DFT results

When delafossite ScCuO₂ (No. 166) is calculated with AM05, the electron effective mass is 0.71 electron masses.